Simulation summary

NbS (space group P-6m2) by DFT-r2SCAN → elastic tensor component C33 385.0 GPa, elastic tensor component C44 118.8 GPa, ν_VRH 0.262, polycrystalline P-wave velocity 7.053 km s⁻¹, shear sound speed (polycrystalline) 4.005 km s⁻¹, Debye temperature (elastic) 530.5 K
CsCdBiBr6 (space group P312) by DFT-PBEsol → elastic tensor component C33 11.56 GPa, elastic tensor component C44 4.96 GPa, ν_VRH 0.347, polycrystalline P-wave velocity 2.040 km s⁻¹, shear sound speed (polycrystalline) 0.988 km s⁻¹, Debye temperature (elastic) 96.21 K
Sc3Zn4Si2 (space group P-62m) by DFT-PBEsol → elastic tensor component C33 186.1 GPa, elastic tensor component C44 97.94 GPa, ν_VRH 0.202, polycrystalline P-wave velocity 6.330 km s⁻¹, shear sound speed (polycrystalline) 3.870 km s⁻¹, Debye temperature (elastic) 504.4 K
K2ZnSnTe4 (space group I-42m) by DFT-PBEsol → elastic tensor component C33 51.99 GPa, elastic tensor component C44 9.13 GPa, ω_max(Γ) of the simulation cell 196.5 cm-1, ν_VRH 0.260, polycrystalline P-wave velocity 2.647 km s⁻¹, shear sound speed (polycrystalline) 1.508 km s⁻¹
CaMgLaAg (space group P4mm) by DFT-HSE06 → elastic tensor component C33 50.52 GPa, elastic tensor component C44 22.06 GPa, ν_VRH 0.277, polycrystalline P-wave velocity 3.598 km s⁻¹, shear sound speed (polycrystalline) 1.998 km s⁻¹, Debye temperature (elastic) 214.7 K
Ni2AuAl (space group P4/mmm) by DFT-PBEsol → elastic tensor component C33 267.3 GPa, elastic tensor component C44 127.4 GPa, ν_VRH 0.299, polycrystalline P-wave velocity 5.278 km s⁻¹, shear sound speed (polycrystalline) 2.826 km s⁻¹, Debye temperature (elastic) 403.6 K
NaBaTi2O6 (space group P4/mmm) by DFT-PBEsol → elastic tensor component C33 320.5 GPa, elastic tensor component C44 89.35 GPa, ν_VRH 0.255, polycrystalline P-wave velocity 7.870 km s⁻¹, shear sound speed (polycrystalline) 4.516 km s⁻¹, Debye temperature (elastic) 651.8 K
TiPtGe (space group P63mc) by DFT-HSE06 → elastic tensor component C33 168.7 GPa, elastic tensor component C44 60.09 GPa, ν_VRH 0.325, polycrystalline P-wave velocity 4.680 km s⁻¹, shear sound speed (polycrystalline) 2.383 km s⁻¹, Debye temperature (elastic) 315.1 K
SrPdF6 (space group R-3) by DFT-PBEsol → elastic tensor component C33 35.49 GPa, elastic tensor component C44 20.85 GPa, ν_VRH 0.163, polycrystalline P-wave velocity 2.447 km s⁻¹, shear sound speed (polycrystalline) 1.553 km s⁻¹, Debye temperature (elastic) 202.8 K
LuRhF6 (space group R-3) by DFT-PBEsol → elastic tensor component C33 56.22 GPa, elastic tensor component C44 36.93 GPa, ν_VRH -0.027, polycrystalline P-wave velocity 2.756 km s⁻¹, shear sound speed (polycrystalline) 1.974 km s⁻¹, Debye temperature (elastic) 258.2 K
BaScSiF (space group P4/nmm) by DFT-PBEsol → elastic tensor component C33 49.55 GPa, elastic tensor component C44 22.38 GPa, ν_VRH 0.274, polycrystalline P-wave velocity 4.393 km s⁻¹, shear sound speed (polycrystalline) 2.450 km s⁻¹, Debye temperature (elastic) 280.6 K
ZrTa2Mo6 (space group P-31m) by DFT-PBEsol → elastic tensor component C33 288.6 GPa, elastic tensor component C44 105.1 GPa, ν_VRH 0.335, polycrystalline P-wave velocity 5.464 km s⁻¹, shear sound speed (polycrystalline) 2.722 km s⁻¹, Debye temperature (elastic) 358.8 K
Cs2BiOF5 (space group I4mm) by DFT-PBEsol → elastic tensor component C33 15.60 GPa, elastic tensor component C44 4.44 GPa, ν_VRH 0.324, polycrystalline P-wave velocity 1.912 km s⁻¹, shear sound speed (polycrystalline) 0.976 km s⁻¹, Debye temperature (elastic) 115.3 K
HfNiCuSi2 (space group I-4m2) by DFT-HSE06 → elastic tensor component C33 285.2 GPa, elastic tensor component C44 109.1 GPa, ν_VRH 0.276, polycrystalline P-wave velocity 5.830 km s⁻¹, shear sound speed (polycrystalline) 3.243 km s⁻¹, Debye temperature (elastic) 449.1 K
NiNbP2 (space group P63/mmc) by DFT-PBEsol → elastic tensor component C33 386.0 GPa, elastic tensor component C44 148.0 GPa, ν_VRH 0.265, polycrystalline P-wave velocity 7.304 km s⁻¹, shear sound speed (polycrystalline) 4.131 km s⁻¹, Debye temperature (elastic) 571.5 K
Zr4InAl (space group P-6m2) by DFT-HSE06 → elastic tensor component C33 197.0 GPa, elastic tensor component C44 60.17 GPa, ν_VRH 0.281, polycrystalline P-wave velocity 5.242 km s⁻¹, shear sound speed (polycrystalline) 2.894 km s⁻¹, Debye temperature (elastic) 345.7 K
MgAu2Ga (space group P4/mmm) by DFT-r2SCAN → elastic tensor component C33 118.4 GPa, elastic tensor component C44 23.45 GPa, ν_VRH 0.445, polycrystalline P-wave velocity 3.144 km s⁻¹, shear sound speed (polycrystalline) 0.988 km s⁻¹, Debye temperature (elastic) 130.1 K
CoZn3Te4 (space group P-42m) by DFT-r2SCAN → elastic tensor component C33 70.16 GPa, elastic tensor component C44 32.18 GPa, ω_max(Γ) of the simulation cell 214.2 cm-1, largest single-site spin moment (m_max) 2.360 Bohr magnetons, ν_VRH 0.291, polycrystalline P-wave velocity 3.811 km s⁻¹
CaMgBi (space group I4/mmm) by BEEF-vdW → elastic tensor component C33 71.27 GPa, elastic tensor component C44 16.92 GPa, ν_VRH 0.240, polycrystalline P-wave velocity 3.553 km s⁻¹, shear sound speed (polycrystalline) 2.077 km s⁻¹, Debye temperature (elastic) 222.4 K
NbPt4 (space group I4/m) by DFT-PBEsol → elastic tensor component C33 387.9 GPa, elastic tensor component C44 136.8 GPa, ν_VRH 0.332, polycrystalline P-wave velocity 4.714 km s⁻¹, shear sound speed (polycrystalline) 2.362 km s⁻¹, Debye temperature (elastic) 317.5 K
CaRuCuSi2 (space group I-4m2) by DFT-HSE06 → elastic tensor component C33 187.8 GPa, elastic tensor component C44 77.47 GPa, ν_VRH 0.260, polycrystalline P-wave velocity 6.230 km s⁻¹, shear sound speed (polycrystalline) 3.550 km s⁻¹, Debye temperature (elastic) 463.1 K
YNbN2 (space group P63/mmc) by DFT-PBEsol → elastic tensor component C33 520.8 GPa, elastic tensor component C44 177.5 GPa, ν_VRH 0.226, polycrystalline P-wave velocity 8.088 km s⁻¹, shear sound speed (polycrystalline) 4.815 km s⁻¹, Debye temperature (elastic) 695.2 K
Ti3V3C2N4 (space group P3m1) by DFT-PBEsol → elastic tensor component C33 564.2 GPa, elastic tensor component C44 215.7 GPa, ν_VRH 0.228, polycrystalline P-wave velocity 10.06 km s⁻¹, shear sound speed (polycrystalline) 5.970 km s⁻¹, Debye temperature (elastic) 946.1 K
Y4AgAl3 (space group I4/mmm) by DFT-PBEsol → elastic tensor component C33 87.75 GPa, elastic tensor component C44 60.80 GPa, ν_VRH 0.289, polycrystalline P-wave velocity 4.849 km s⁻¹, shear sound speed (polycrystalline) 2.639 km s⁻¹, Debye temperature (elastic) 308.3 K
CaGeC (space group P4/nmm) by DFT-PBEsol → elastic tensor component C33 177.6 GPa, elastic tensor component C44 31.93 GPa, orientationally averaged unscreened plasma frequency 2.892 eV, free-carrier plasma energy in the ab plane 2.871 eV, ω_p ∥ c 2.933 eV, ρ_0λ averaged over transport directions 26.68 10⁻¹⁶ Ω m²
BaPdO3 (space group P63mc) by DFT-PBEsol → elastic tensor component C33 199.2 GPa, elastic tensor component C44 11.82 GPa, ν_VRH 0.322, polycrystalline P-wave velocity 4.039 km s⁻¹, shear sound speed (polycrystalline) 2.072 km s⁻¹, Debye temperature (elastic) 281.3 K
NbPt3S8 (space group P-3m1) by rVV10 → elastic tensor component C33 36.49 GPa, elastic tensor component C44 16.48 GPa, ν_VRH 0.291
CrAlF6 (space group R-3) by HSE12s → elastic tensor component C33 140.0 GPa, elastic tensor component C44 65.60 GPa, largest single-site spin moment (m_max) 2.598 Bohr magnetons, ν_VRH -0.004, polycrystalline P-wave velocity 5.568 km s⁻¹, shear sound speed (polycrystalline) 3.945 km s⁻¹
Mg4Rh3Cu (space group R-3m) by DFT-PBEsol → elastic tensor component C33 227.5 GPa, elastic tensor component C44 46.27 GPa, ν_VRH 0.293, polycrystalline P-wave velocity 5.318 km s⁻¹, shear sound speed (polycrystalline) 2.878 km s⁻¹, Debye temperature (elastic) 391.1 K
KSrTi2O6 (space group P4/mmm) by DFT-PBEsol → elastic tensor component C33 343.8 GPa, elastic tensor component C44 92.59 GPa, ν_VRH 0.249, polycrystalline P-wave velocity 8.356 km s⁻¹, shear sound speed (polycrystalline) 4.833 km s⁻¹, Debye temperature (elastic) 700.1 K
ZnSnSeO6 (space group P312) by DFT-PBEsol → elastic tensor component C33 174.4 GPa, elastic tensor component C44 24.36 GPa, ν_VRH 0.355, polycrystalline P-wave velocity 5.718 km s⁻¹, shear sound speed (polycrystalline) 2.713 km s⁻¹, Debye temperature (elastic) 408.1 K
In2Ga2AlAs5 (space group I-4m2) by DFT-PBEsol → elastic tensor component C33 94.89 GPa, elastic tensor component C44 43.95 GPa, ν_VRH 0.271, Vickers hardness H_V from an empirical formula 5.182 GPa, polycrystalline P-wave velocity 4.603 km s⁻¹, shear sound speed (polycrystalline) 2.578 km s⁻¹